At the vdW-DF3-opt2 level, CaAl2S4 (R-3m) (+3% shear strain between [1-100] and [0001]) shows a lowest zone-center optical phonon frequency (negative if imaginary) of 53.55 cm^-1.
According to hybrid DFT (HSE06), YNi2Ga (R-3m) has a lowest zone-center optical phonon frequency (negative if imaginary) of 123.5 cm^-1.